First-principles data

compound & symmetry & functional & result \\
\hline
CaGe2Bi2 & P-1 & DFT-r2SCAN & mass density 6.84 g/cc; formation energy ΔE_cp relative to the most competing phases 219 meV per atom; E_coh 3.04 eV atom⁻¹; DOS at the Fermi level 0.39 per eV per atom \\
FeRhAl2 & P4/mmm & DFT-r2SCAN & mass density 6.83 g/cc; formation energy ΔE_cp relative to the most competing phases 39 meV per atom; E_coh 4.99 eV atom⁻¹; DOS at the Fermi level 0.17 per eV per atom \\
GaGeF7 & C2221 & r2SCAN+rVV10 & mass density 4.68 g/cc; formation energy ΔE_cp relative to the most competing phases 25 meV per atom; E_coh 4.19 eV atom⁻¹ \\
Mn2As & P4/nmm & r2SCAN+rVV10 & mass density 6.78 g/cc; E_coh 3.71 eV atom⁻¹; DOS at the Fermi level 0.357 per eV per atom \\